Crystal & Symmetry & Case & Theory & Remark & Result \\
\hline
CGeSiSn & P3m1 & - & rev-vdW-DF2 & - & DOS within ~0.4 eV of E$_F$ 0.172 states/eV per atom \\
In3Ag5O4 & C2/m & - & PBEsol & - & DOS within ~0.4 eV of E$_F$ 0.223 states/eV per atom \\
MnLi3 & P4/mmm & - & PBE & - & DOS within ~0.4 eV of E$_F$ 0.763 states/eV per atom; highest spin magnetic moment among all atomic sites 3.863 μB \\
ordered Ir$_2$Ge$_{0.75}$Si$_{0.25}$ & Pmm2 & - & WC & - & DOS within ~0.4 eV of E$_F$ 0.490 states/eV per atom \\
ordered Ta$_{0.5}$Nb$_{0.5}$C & P$\bar{6}$ & under biaxial strain of -3% in the (10$\bar{1}$0) plane & LAK & - & DOS within ~0.4 eV of E$_F$ 0.484 states/eV per atom \\
C$_4$Ge$_2$Si$_5$Zr & Pmm2 & - & AM05 & doubtful: the average over energy may be far from the value at the Fermi level itself, and can even change the other way & DOS within ~0.4 eV of E$_F$ 0.205 states/eV per atom \\
Ge$_4$Si$_4$TaTi$_3$ & C2 & - & r2SCAN & - & DOS within ~0.4 eV of E$_F$ 0.285 states/eV per atom \\
K2NiF4-type Ba2RuO4 & I4/mmm & - & PBE & - & DOS within ~0.4 eV of E$_F$ 0.514 states/eV per atom \\
ordered Si$_{1.5}$Ge$_{0.5}$C & P3m1 & - & r2SCAN & - & DOS within ~0.4 eV of E$_F$ 0.167 states/eV per atom \\
Ag$_2$AuCu$_2$In$_7$ & P2 & under an applied pressure of 6 GPa & r2SCAN & - & DOS within ~0.4 eV of E$_F$ 0.331 states/eV per atom \\
Ni$_2$O$_4$Zn & Cmcm & - & LDA & not the ground state; doubtful & DOS within ~0.4 eV of E$_F$ 0.564 states/eV per atom; relative total energy (I41/a phase taken as zero) 89.50 meV per atom \\
AlCNbTi & P6$_3$mc & - & r2SCAN & - & DOS within ~0.4 eV of E$_F$ 0.336 states/eV per atom; total energy with respect to the P$\bar{3}$m1 configuration with 0% unlike-atom pairs -19.91 meV per atom \\
HfO$_8$Ti$_2$W & Imm2 & - & PBEsol & - & DOS within ~0.4 eV of E$_F$ 0.485 states/eV per atom; spin polarization ratio near the Fermi energy 26.09 %; highest spin magnetic moment among all atomic sites 0.632 μB \\
CsOs2O6 & Fd-3m & at 3 GPa & PBEsol & - & DOS within ~0.4 eV of E$_F$ 0.579 states/eV per atom \\
C$_3$GeSn$_4$ & P6$_3$mc & - & rev-vdW-DF2 & - & DOS within ~0.4 eV of E$_F$ 0.188 states/eV per atom \\
Ag7CuNi4Sn4 & Pm & -1% biaxial strain in the (010) plane & PBE & - & DOS within ~0.4 eV of E$_F$ 0.441 states/eV per atom; strain energy per atom 1.349 meV per atom; mean biaxial stress (tension positive) -1.205 GPa \\
Fe2SnSi & P-6m2 & - & PBE & - & DOS within ~0.4 eV of E$_F$ 0.838 states/eV per atom; spin polarization ratio near the Fermi energy -52.45 %; highest spin magnetic moment among all atomic sites 1.363 μB \\
Pd2Ni5 & R-3m & spins ferromagnetic & LDA & doubtful: the average over energy may be far from the value at the Fermi level itself, and can even change the other way & DOS within ~0.4 eV of E$_F$ 1.518 states/eV per atom \\
FeGa$_4$MnO$_8$ & F$\bar{4}$3m & under an applied pressure of 9 GPa & PBEsol & doubtful & DOS within ~0.4 eV of E$_F$ 1.033 states/eV per atom \\
In$_3$Pd$_8$Sn & P$\bar{6}$m2 & under an applied pressure of 4 GPa & SCAN & - & DOS within ~0.4 eV of E$_F$ 0.353 states/eV per atom \\
MoReS$_2$Se$_2$ & Pm & - & r2SCAN & - & DOS within ~0.4 eV of E$_F$ 0.375 states/eV per atom \\
NaMo6Se8 & R-3 & +1.2% biaxial strain in the (0001) plane & GFN1-xTB (tight binding) & - & DOS within ~0.4 eV of E$_F$ 0.965 states/eV per atom; strain energy per atom 2.355 meV per atom; mean biaxial stress (tension positive) 1.129 GPa \\
Cu$_3$O$_{12}$Ti$_4$ & Im$\bar{3}$ & - & r²SCAN+rVV10 & - & DOS within ~0.4 eV of E$_F$ 0.301 states/eV per atom \\
ordered Hf$_{0.5}$Zr$_{0.5}$N & P3m1 & under an applied pressure of 12 GPa & r2SCAN & - & DOS within ~0.4 eV of E$_F$ 0.236 states/eV per atom \\